Relaxed structures from a DFT study of Ni(iPr-dad)2 adsorbed on Ni/Si-terminated NiSi(111) precovered with 0.6 iPr-dad per nm²

They can include metastable forms and reference structures, such as a clean host or a free molecule. Learned potentials proposed many of the starting structures, and made any amorphous part.

A slab (C24H48N6Ni57Si64, net moment 0.7 μB), relaxed in rev-vdW-DF2 with the first 68 atoms held:
199
Lattice="12.7812 0 0 -2.3901 12.0786 0 0 0 32.5" pbc="T T F"
Si 12.391 1.375 6
Si 5.402 4.395 6
Si 11.195 7.415 6
Si 4.207 10.434 6
Ni 7.761 0.351 6.214
Ni 0.773 3.371 6.214
Ni 6.566 6.391 6.214
Ni -0.422 9.41 6.214
Si 2.795 2.331 6.349
Si 8.588 5.351 6.349
Si 1.6 8.37 6.349
Si 7.393 11.39 6.349
Si 8.068 2.721 6.425
Si 1.08 5.741 6.425
Si 6.873 8.76 6.425
Si -0.115 11.78 6.425
Ni 10.09 1.681 6.56
Ni 3.102 4.701 6.56
Ni 8.895 7.721 6.56
Ni 1.907 10.74 6.56
Si 5.46 0.657 6.774
Si 11.253 3.677 6.774
Si 4.265 6.697 6.774
Si 10.058 9.716 6.774
Ni 4.741 2.824 7.511
Ni 10.534 5.844 7.511
Ni 3.546 8.863 7.511
Ni 9.339 11.883 7.511
Ni 1.213 1.257 7.78
Ni 7.007 4.277 7.78
Ni 0.018 7.296 7.78
Ni 5.811 10.316 7.78
Si 7.483 0.404 8.517
Si 0.494 3.424 8.517
Si 6.288 6.443 8.517
Si -0.701 9.463 8.517
Ni 8.646 2.4 8.731
Ni 1.658 5.42 8.731
Ni 7.451 8.439 8.731
Ni 0.463 11.459 8.731
Si 10.668 1.36 8.866
Si 3.16 1.75 8.942
Si 3.68 4.379 8.866
Si 8.953 4.77 8.942
Si 9.473 7.399 8.866
Si 1.965 7.789 8.942
Si 2.485 10.419 8.866
Si 7.758 10.809 8.942
Ni 5.182 0.71 9.077
Ni 10.975 3.73 9.077
Ni 3.987 6.749 9.077
Ni 9.78 9.769 9.077
Si 6.345 2.706 9.291
Si -0.643 5.725 9.291
Si 5.15 8.745 9.291
Si -1.838 11.765 9.291
Ni -0.167 1.853 10.028
Ni 5.627 4.873 10.028
Ni -1.362 7.892 10.028
Ni 4.432 10.912 10.028
Ni 9.087 0.286 10.296
Ni 2.099 3.305 10.296
Ni 7.892 6.325 10.296
Ni 0.903 9.345 10.296
Si 8.368 2.453 11.033
Si 1.38 5.472 11.033
Si 7.173 8.492 11.033
Si 0.185 11.512 11.033
Ni 3.737 1.431 11.24
Ni 9.52 4.455 11.28
Ni 2.508 7.494 11.262
Ni 8.332 10.509 11.299
Si 5.761 0.375 11.43
Si 11.075 0.748 11.39
Si 11.553 3.386 11.411
Si 4.523 6.414 11.397
Si 9.854 6.798 11.444
Si 10.343 9.426 11.399
Si 4.029 3.811 11.459
Si 2.826 9.856 11.492
Ni 6.078 2.758 11.617
Ni -0.927 5.732 11.56
Ni 4.838 8.787 11.586
Ni -2.079 11.774 11.57
Si 1.435 1.76 11.763
Si 7.239 4.741 11.822
Si 0.224 7.763 11.792
Si 6.031 10.779 11.8
Ni 6.455 6.915 12.547
Ni 7.705 0.908 12.601
Ni 0.653 3.962 12.603
Ni -0.523 9.966 12.645
Ni 9.989 2.27 12.687
Ni 2.935 5.389 12.85
Ni 8.685 8.275 12.801
Ni 1.72 11.408 12.864
Ni 11.582 0.215 13.582
Si 3.299 1.372 13.589
Si 2.167 7.466 13.649
Ni 4.466 3.451 13.661
Ni 10.332 6.36 13.678
Si 7.953 10.362 13.671
Si 9.36 4.207 13.832
Ni 3.265 9.545 13.753
Ni 0.961 1.732 13.921
Si -0.39 5.5 13.898
Si 5.257 8.461 13.931
Si 10.609 8.729 13.852
Si 6.351 2.239 14.012
Ni 6.732 4.696 14.013
Si 4.831 5.917 14.009
Ni -0.158 7.748 14.01
Ni 5.676 10.723 14.011
Si -1.413 11.551 14.016
Si 3.714 11.882 13.995
Si 8.112 6.47 14.136
Si 2.28 3.569 14.199
Si 9.343 0.694 14.267
Si 11.633 2.407 14.304
Si 1.047 9.718 14.392
N 7.194 3.227 15.34
C 8.66 3.315 15.476
C 9.432 2.009 15.77
N 10.845 2.374 15.894
C -0.834 11.048 15.894
H 1.827 12.045 15.871
N 0.497 10.393 16.088
H 2.421 7.561 16.241
H 8.46 8.68 16.163
H 5.351 3.311 16.282
H 8.887 4.032 16.286
H 9.823 10.701 16.329
H -0.821 12.059 16.323
H 2.766 5.091 16.448
H 3.06 9.826 16.427
H 0.664 1.82 16.526
H 10.197 6.675 16.538
C -1.948 10.302 16.496
C 6.404 3.3 16.622
H 9.093 1.538 16.707
H 1.074 5.581 16.746
C 1.516 11.351 16.68
H 6.557 5.468 16.765
H 4.63 6.863 16.815
H 6.531 1.146 16.914
H 0.363 3.506 16.97
C 2.102 5.642 17.134
C 11.421 2.217 17.235
C 0.14 2.465 17.246
C 2.536 7.103 17.24
N -1.735 9.235 17.198
C 2.74 10.581 17.161
C 8.539 8.823 17.253
H 3.586 11.27 17.297
C 6.655 4.582 17.41
H 2.771 0.991 17.488
C 6.607 2.07 17.506
H 8.259 9.863 17.485
H 11.24 1.163 17.551
C 10.222 6.963 17.602
C 4.006 7.228 17.645
Ni 0.098 8.88 17.606
H 7.792 8.17 17.729
C 3.339 0.113 17.828
H 4.284 8.274 17.843
C 9.926 8.453 17.773
H 7.656 4.593 17.869
H 7.583 2.085 18.012
H 10.931 4.193 17.986
H 11.222 6.724 17.997
H 2.139 5.154 18.123
H 9.469 6.369 18.144
N 1.588 7.81 18.115
H 2.529 10.087 18.119
H 5.917 4.655 18.223
H 5.832 2.048 18.286
H 0.546 2.278 18.253
H 9.66 2.983 18.308
C 10.746 3.142 18.256
H 4.171 0.482 18.444
H 4.249 6.623 18.533
H 0.308 11.567 18.469
H 9.948 8.67 18.853
H 11.161 2.962 19.261
C 1.831 7.794 19.42
N -0.024 9.165 19.565
H -1.735 10.324 19.632
H 2.692 7.278 19.85
C 0.909 8.492 20.221
C -1.046 9.866 20.361
H 0.137 11.695 20.583
H 10.594 8.026 20.698
C -0.438 10.996 21.203
H 0.963 8.464 21.313
C 10.94 8.906 21.258
H 10.064 9.417 21.684
H -1.238 11.558 21.709
H 0.233 10.594 21.977
H -1.222 8.548 22.094

A slab (C24H48N6Ni57Si64, net moment 0.9 μB), relaxed in rev-vdW-DF2 with the first 68 atoms held:
199
Lattice="12.7812 0 0 -2.3901 12.0786 0 0 0 32.5" pbc="T T F"
Si 12.391 1.375 6
Si 5.402 4.395 6
Si 11.195 7.415 6
Si 4.207 10.434 6
Ni 7.761 0.351 6.214
Ni 0.773 3.371 6.214
Ni 6.566 6.391 6.214
Ni -0.422 9.41 6.214
Si 2.795 2.331 6.349
Si 8.588 5.351 6.349
Si 1.6 8.37 6.349
Si 7.393 11.39 6.349
Si 8.068 2.721 6.425
Si 1.08 5.741 6.425
Si 6.873 8.76 6.425
Si -0.115 11.78 6.425
Ni 10.09 1.681 6.56
Ni 3.102 4.701 6.56
Ni 8.895 7.721 6.56
Ni 1.907 10.74 6.56
Si 5.46 0.657 6.774
Si 11.253 3.677 6.774
Si 4.265 6.697 6.774
Si 10.058 9.716 6.774
Ni 4.741 2.824 7.511
Ni 10.534 5.844 7.511
Ni 3.546 8.863 7.511
Ni 9.339 11.883 7.511
Ni 1.213 1.257 7.78
Ni 7.007 4.277 7.78
Ni 0.018 7.296 7.78
Ni 5.811 10.316 7.78
Si 7.483 0.404 8.517
Si 0.494 3.424 8.517
Si 6.288 6.443 8.517
Si -0.701 9.463 8.517
Ni 8.646 2.4 8.731
Ni 1.658 5.42 8.731
Ni 7.451 8.439 8.731
Ni 0.463 11.459 8.731
Si 10.668 1.36 8.866
Si 3.16 1.75 8.942
Si 3.68 4.379 8.866
Si 8.953 4.77 8.942
Si 9.473 7.399 8.866
Si 1.965 7.789 8.942
Si 2.485 10.419 8.866
Si 7.758 10.809 8.942
Ni 5.182 0.71 9.077
Ni 10.975 3.73 9.077
Ni 3.987 6.749 9.077
Ni 9.78 9.769 9.077
Si 6.345 2.706 9.291
Si -0.643 5.725 9.291
Si 5.15 8.745 9.291
Si -1.838 11.765 9.291
Ni -0.167 1.853 10.028
Ni 5.627 4.873 10.028
Ni -1.362 7.892 10.028
Ni 4.432 10.912 10.028
Ni 9.087 0.286 10.296
Ni 2.099 3.305 10.296
Ni 7.892 6.325 10.296
Ni 0.903 9.345 10.296
Si 8.368 2.453 11.033
Si 1.38 5.472 11.033
Si 7.173 8.492 11.033
Si 0.185 11.512 11.033
Ni 3.73 1.427 11.25
Ni 9.526 4.438 11.184
Ni 2.555 7.484 11.236
Ni 8.317 10.5 11.262
Si 5.738 0.354 11.45
Si 11.532 3.384 11.414
Si 4.054 3.781 11.434
Si 4.572 6.42 11.397
Si 10.33 9.424 11.428
Si 11.011 0.791 11.463
Si 9.806 6.818 11.502
Si 2.829 9.852 11.516
Ni -2.172 11.786 11.492
Ni 6.093 2.739 11.614
Ni -0.932 5.764 11.599
Ni 4.843 8.795 11.59
Si 0.279 7.735 11.706
Si 1.422 1.721 11.79
Si 7.236 4.753 11.813
Si 6.035 10.78 11.761
Ni 0.695 3.897 12.529
Ni 7.668 0.913 12.633
Ni 6.516 6.932 12.567
Ni -0.515 9.933 12.615
Ni 9.916 2.33 12.832
Ni 2.974 5.331 12.81
Ni 8.797 8.4 12.939
Ni 1.71 11.36 12.894
Si 9.28 4.431 13.542
Si 3.39 1.367 13.623
Ni 4.53 3.437 13.645
Si 2.206 7.359 13.626
Ni 11.538 0.429 13.67
Ni 10.311 6.487 13.73
Si 7.977 10.431 13.663
Si -1.513 11.67 13.672
Ni -0.104 7.413 13.835
Ni 3.19 9.471 13.812
Si 5.188 8.378 13.931
Ni 5.6 10.63 13.914
Ni 1.068 1.76 14.016
Si 11.846 2.81 14.033
Ni 6.872 4.665 14.046
Si -0.645 5.219 13.993
Si 4.901 5.845 13.957
Si 10.84 8.757 14.049
Si 3.658 11.842 14.026
Si 6.402 2.225 14.096
Si 9.271 0.54 14.237
Si 2.33 3.612 14.235
Si 8.112 6.607 14.301
Si 0.905 9.443 14.388
N 7.089 3.207 15.537
H 0.365 11.78 15.734
C -1.479 9.553 15.881
H -2.001 10.523 15.879
N 9.097 0.862 15.982
C 8.398 3.215 16.124
H 5.091 3.433 16.107
N 0.001 9.707 16.081
H 2.972 8.02 16.27
H 7.158 10.95 16.315
C 9.211 2.177 16.42
H 3.653 5.598 16.352
H 8.706 4.195 16.499
H 2.494 10.515 16.493
H 11.639 0.25 16.618
C 6.058 3.375 16.642
C 0.382 11.087 16.598
H 10.814 5.31 16.722
H 1.926 5.843 16.723
H 5.288 7.59 16.728
H 9.559 8.522 16.687
H 6.332 5.531 16.785
C 10.65 8.619 16.787
C 7.152 11.876 16.919
H 6.07 1.232 16.973
H 10.103 2.43 17.011
C 2.95 6.03 17.081
H 4.548 0.015 17.233
C 3.199 7.534 17.24
C 1.799 11.061 17.152
H -1.511 12.019 17.204
C 6.253 4.653 17.444
H 8.71 6.674 17.434
C 10.958 0.015 17.451
C 6.047 2.16 17.56
N -1.446 7.864 17.581
C 4.65 7.864 17.582
H 5.14 11.466 17.637
C -0.582 11.639 17.643
H -0.499 5.391 17.726
C 11.183 5.432 17.752
Ni 0.381 8.362 17.803
H 4.777 8.943 17.759
H 3.082 5.517 18.048
H 8.924 11.179 17.951
C 6.14 11.676 18.045
H 7.154 4.598 18.071
H 5.39 4.79 18.111
H 1.825 10.601 18.15
H 2.291 0.407 18.158
H 11.012 0.833 18.188
H 5.136 2.169 18.18
H 6.919 2.162 18.229
N 2.206 8.042 18.189
C 10.705 6.765 18.336
H 10.813 4.595 18.366
C 9.183 6.834 18.417
H -0.822 10.87 18.392
H 5.016 7.31 18.46
H 8.466 0.495 18.68
H 6.445 10.83 18.681
H 8.837 7.802 18.816
H 8.824 6.043 19.091
H 11.114 6.844 19.355
C 2.569 8.315 19.433
N 0.33 8.81 19.731
H 3.6 8.232 19.781
H -1.699 9.15 19.932
C 1.519 8.699 20.295
H -0.489 11.296 20.48
C -0.818 9.135 20.596
C -0.677 10.523 21.235
H -1.057 7.059 21.262
H 1.689 8.868 21.363
C -1.042 8.073 21.683
H -1.598 10.782 21.777
H 0.154 10.539 21.956
H 10.782 8.251 22.196
H -0.243 8.111 22.438

A slab (C24H48N6Ni57Si64), relaxed in rev-vdW-DF2 with the first 68 atoms held:
199
Lattice="12.7812 0 0 -2.3901 12.0786 0 0 0 32.5" pbc="T T F"
Si 12.391 1.375 6
Si 5.402 4.395 6
Si 11.195 7.415 6
Si 4.207 10.434 6
Ni 7.761 0.351 6.214
Ni 0.773 3.371 6.214
Ni 6.566 6.391 6.214
Ni -0.422 9.41 6.214
Si 2.795 2.331 6.349
Si 8.588 5.351 6.349
Si 1.6 8.37 6.349
Si 7.393 11.39 6.349
Si 8.068 2.721 6.425
Si 1.08 5.741 6.425
Si 6.873 8.76 6.425
Si -0.115 11.78 6.425
Ni 10.09 1.681 6.56
Ni 3.102 4.701 6.56
Ni 8.895 7.721 6.56
Ni 1.907 10.74 6.56
Si 5.46 0.657 6.774
Si 11.253 3.677 6.774
Si 4.265 6.697 6.774
Si 10.058 9.716 6.774
Ni 4.741 2.824 7.511
Ni 10.534 5.844 7.511
Ni 3.546 8.863 7.511
Ni 9.339 11.883 7.511
Ni 1.213 1.257 7.78
Ni 7.007 4.277 7.78
Ni 0.018 7.296 7.78
Ni 5.811 10.316 7.78
Si 7.483 0.404 8.517
Si 0.494 3.424 8.517
Si 6.288 6.443 8.517
Si -0.701 9.463 8.517
Ni 8.646 2.4 8.731
Ni 1.658 5.42 8.731
Ni 7.451 8.439 8.731
Ni 0.463 11.459 8.731
Si 10.668 1.36 8.866
Si 3.16 1.75 8.942
Si 3.68 4.379 8.866
Si 8.953 4.77 8.942
Si 9.473 7.399 8.866
Si 1.965 7.789 8.942
Si 2.485 10.419 8.866
Si 7.758 10.809 8.942
Ni 5.182 0.71 9.077
Ni 10.975 3.73 9.077
Ni 3.987 6.749 9.077
Ni 9.78 9.769 9.077
Si 6.345 2.706 9.291
Si -0.643 5.725 9.291
Si 5.15 8.745 9.291
Si -1.838 11.765 9.291
Ni -0.167 1.853 10.028
Ni 5.627 4.873 10.028
Ni -1.362 7.892 10.028
Ni 4.432 10.912 10.028
Ni 9.087 0.286 10.296
Ni 2.099 3.305 10.296
Ni 7.892 6.325 10.296
Ni 0.903 9.345 10.296
Si 8.368 2.453 11.033
Si 1.38 5.472 11.033
Si 7.173 8.492 11.033
Si 0.185 11.512 11.033
Ni 3.727 1.42 11.229
Ni 9.523 4.441 11.233
Ni 8.338 10.477 11.215
Ni 2.537 7.489 11.259
Si 5.747 0.372 11.408
Si 11.531 3.369 11.411
Si 4.545 6.406 11.413
Si 9.823 6.809 11.445
Si 10.342 9.433 11.412
Si 11.028 0.746 11.489
Si 4.029 3.79 11.492
Si 2.849 9.85 11.455
Ni 6.053 2.741 11.571
Ni -0.932 5.747 11.572
Ni 4.864 8.789 11.582
Ni -2.113 11.79 11.576
Si 0.257 7.741 11.734
Si 1.442 1.735 11.778
Si 7.23 4.743 11.795
Si 6.057 10.783 11.79
Ni 7.692 0.886 12.543
Ni 0.694 3.908 12.534
Ni 6.484 6.922 12.534
Ni -0.564 9.964 12.683
Ni 9.934 2.289 12.846
Ni 8.745 8.329 12.85
Ni 1.748 11.392 12.844
Ni 2.957 5.357 12.857
Si 3.39 1.378 13.628
Si 9.177 4.332 13.631
Si 8.043 10.408 13.61
Ni 11.557 0.43 13.726
Ni 4.517 3.478 13.722
Ni 10.287 6.431 13.662
Si 2.252 7.404 13.674
Ni 3.311 9.502 13.677
Si 6.45 2.341 13.941
Si -0.615 5.272 13.949
Ni -0.1 7.513 13.896
Si 5.266 8.39 13.95
Ni 1.064 1.721 13.97
Si 11.867 2.813 13.998
Ni 6.838 4.617 13.991
Si 4.913 5.861 14.025
Si 10.718 8.691 13.987
Ni 5.653 10.663 13.972
Si -1.539 11.584 14.02
Si 3.716 11.891 13.964
Si 8.082 6.527 14.235
Si 1.09 9.548 14.208
Si 9.312 0.478 14.255
Si 2.309 3.591 14.254
N 10.754 9.341 15.614
C -1.503 10.665 15.856
N 0.905 10.153 15.969
H 2.974 10.05 16.057
H 9.753 7.686 16.309
H 8.134 9.582 16.412
C -0.164 10.787 16.401
H -2.2 11.289 16.438
H 10.625 2.755 16.607
H 0.22 3.961 16.71
C 10.084 8.653 16.735
H 4.668 0.306 16.775
C 2.158 10.205 16.785
H 9.85 4.319 16.942
H -0.634 5.495 17.004
H -0.223 1.624 17.232
H 2.009 8.073 17.211
C 8.839 9.391 17.236
H -0.014 11.523 17.201
C 10.311 3.437 17.414
C -0.208 4.605 17.494
H -0.843 7.796 17.482
C 2.394 11.543 17.476
H 9.088 10.354 17.71
C 2.156 9.021 17.751
C 11.068 8.35 17.864
H 3.428 11.561 17.851
H 9.546 2.924 18.016
H 8.322 8.776 17.989
H 0.615 4.926 18.152
C -0.193 1.689 18.326
C 11.495 3.86 18.287
H 3.121 8.972 18.277
H -1.354 9.279 18.336
H 1.729 11.703 18.339
H 1.353 9.125 18.498
H 10.58 7.75 18.648
H -1.568 11.86 18.754
N 12.084 2.719 19.006
C 0.39 0.705 19.145
H 11.112 4.533 19.073
H -0.26 6.364 20.042
H -0.632 10.519 20.206
H 9.475 1.508 20.25
H 1.516 4.608 20.324
H 1.356 7.068 20.308
N 0.364 0.988 20.45
H 3.061 0.592 20.717
C 0.553 6.476 20.773
H 10.47 10.352 20.787
Ni -0.505 2.603 20.863
H 8.567 2.807 21.067
C -1.309 10.721 21.051
C 8.933 1.775 21.171
C 1.089 5.107 21.208
H 8.068 1.104 21.279
C 1.055 0.127 21.419
C 2.472 0.668 21.645
H 0.166 7.044 21.633
H 8.538 11.998 21.62
N 0.013 4.218 21.673
H 3.043 5.809 21.848
H 2.433 1.725 21.942
H -0.942 10.135 21.906
N 10.979 2.591 22.23
C 2.198 5.236 22.257
H 2.986 0.096 22.432
H 0.499 0.239 22.363
C 9.868 1.648 22.377
C 10.379 0.217 22.526
H 2.562 4.244 22.558
C -0.727 4.567 22.727
H 7.146 11.603 22.665
C 11.037 3.649 23.039
H 1.837 5.757 23.156
H 9.305 1.92 23.292
H -0.561 5.486 23.294
H 11.051 0.124 23.391
H 10.326 3.786 23.86

A slab (C8H16N2Ni56Si64), relaxed in rev-vdW-DF2 with the first 68 atoms held:
146
Lattice="12.7812 0 0 -2.3901 12.0786 0 0 0 32.5" pbc="T T F"
Si 12.391 1.375 6
Si 5.402 4.395 6
Si 11.195 7.415 6
Si 4.207 10.434 6
Ni 7.761 0.351 6.214
Ni 0.773 3.371 6.214
Ni 6.566 6.391 6.214
Ni -0.422 9.41 6.214
Si 2.795 2.331 6.349
Si 8.588 5.351 6.349
Si 1.6 8.37 6.349
Si 7.393 11.39 6.349
Si 8.068 2.721 6.425
Si 1.08 5.741 6.425
Si 6.873 8.76 6.425
Si -0.115 11.78 6.425
Ni 10.09 1.681 6.56
Ni 3.102 4.701 6.56
Ni 8.895 7.721 6.56
Ni 1.907 10.74 6.56
Si 5.46 0.657 6.774
Si 11.253 3.677 6.774
Si 4.265 6.697 6.774
Si 10.058 9.716 6.774
Ni 4.741 2.824 7.511
Ni 10.534 5.844 7.511
Ni 3.546 8.863 7.511
Ni 9.339 11.883 7.511
Ni 1.213 1.257 7.78
Ni 7.007 4.277 7.78
Ni 0.018 7.296 7.78
Ni 5.811 10.316 7.78
Si 7.483 0.404 8.517
Si 0.494 3.424 8.517
Si 6.288 6.443 8.517
Si -0.701 9.463 8.517
Ni 8.646 2.4 8.731
Ni 1.658 5.42 8.731
Ni 7.451 8.439 8.731
Ni 0.463 11.459 8.731
Si 10.668 1.36 8.866
Si 3.16 1.75 8.942
Si 3.68 4.379 8.866
Si 8.953 4.77 8.942
Si 9.473 7.399 8.866
Si 1.965 7.789 8.942
Si 2.485 10.419 8.866
Si 7.758 10.809 8.942
Ni 5.182 0.71 9.077
Ni 10.975 3.73 9.077
Ni 3.987 6.749 9.077
Ni 9.78 9.769 9.077
Si 6.345 2.706 9.291
Si -0.643 5.725 9.291
Si 5.15 8.745 9.291
Si -1.838 11.765 9.291
Ni -0.167 1.853 10.028
Ni 5.627 4.873 10.028
Ni -1.362 7.892 10.028
Ni 4.432 10.912 10.028
Ni 9.087 0.286 10.296
Ni 2.099 3.305 10.296
Ni 7.892 6.325 10.296
Ni 0.903 9.345 10.296
Si 8.368 2.453 11.033
Si 1.38 5.472 11.033
Si 7.173 8.492 11.033
Si 0.185 11.512 11.033
Ni 3.743 1.438 11.241
Ni 2.522 7.464 11.219
Ni 9.513 4.463 11.266
Ni 8.32 10.509 11.307
Si 5.768 0.375 11.428
Si 11.053 0.775 11.353
Si 11.555 3.412 11.395
Si 4.039 3.805 11.448
Si 4.538 6.406 11.395
Si 10.334 9.415 11.42
Si 9.838 6.815 11.491
Si 2.831 9.834 11.488
Ni 6.087 2.764 11.614
Ni -0.931 5.751 11.565
Ni 4.845 8.77 11.564
Ni -2.111 11.785 11.557
Si 1.44 1.735 11.778
Si 7.241 4.755 11.836
Si 0.24 7.765 11.799
Si 6.009 10.784 11.815
Ni -0.492 9.949 12.539
Ni 7.694 0.927 12.609
Ni 6.463 6.938 12.57
Ni 9.98 2.312 12.664
Ni 0.622 3.923 12.681
Ni 2.937 5.36 12.83
Ni 1.753 11.402 12.843
Ni 8.731 8.354 12.86
Ni 11.469 0.302 13.512
Si 3.346 1.339 13.614
Ni 4.484 3.453 13.648
Si 2.243 7.448 13.614
Ni 10.342 6.463 13.745
Ni 3.337 9.557 13.724
Si 7.909 10.401 13.688
Si 9.361 4.291 13.802
Ni 1 1.597 13.948
Si -0.405 5.532 13.894
Si 5.311 8.496 13.919
Si -1.734 11.391 13.923
Si 6.376 2.265 14.002
Ni 6.74 4.745 14.029
Si 4.814 5.928 14.011
Ni -0.121 7.76 14.007
Si 10.679 8.885 14.018
Ni 5.66 10.773 14.034
Si 3.689 11.908 14.041
Si 11.696 2.511 14.197
Si 2.309 3.515 14.207
Si 8.124 6.533 14.164
Si 9.322 0.76 14.279
Si 1.125 9.643 14.257
N 7.218 3.248 15.322
C 8.683 3.381 15.444
C 9.507 2.107 15.744
N 10.918 2.497 15.793
H 8.884 4.121 16.238
H 5.372 3.21 16.264
H 0.72 1.912 16.544
C 6.422 3.262 16.61
H 0.53 3.682 16.644
H 9.229 1.663 16.714
H 6.355 5.432 16.771
H 6.672 1.105 16.896
C 11.507 2.571 17.143
C 0.238 2.726 17.108
C 6.584 4.557 17.397
C 6.693 2.036 17.484
H 11.047 4.669 17.493
H 11.278 1.604 17.639
H 7.601 4.674 17.802
H 7.661 2.108 18.001
C 10.883 3.695 17.98
H 0.636 2.712 18.133
H 9.803 3.551 18.122
H 5.889 4.549 18.25
H 5.913 1.966 18.257
H 11.347 3.722 18.978
